Calculated properties

Formula & System & Functional & Remark & Ground-state Bader charge of W [e] & Final-state partial charge on W from Bader analysis, including the charge of the core hole [e] \\
\hline
W(110), with half a layer of O in threefold hollows (2×1) & surface W atom (bonded to 2 O and 10 W, and to S of the adsorbate; 1.1 Å below the adsorbate-free surface's top heavy atom) beside reacted EtSH (split into C2H5S (on W) and H (on W)), coverage 0.88 per nm² & r2SCAN on r2SCAN+rVV10 geometries & other products may be lower & 0.77 & 0.22 \\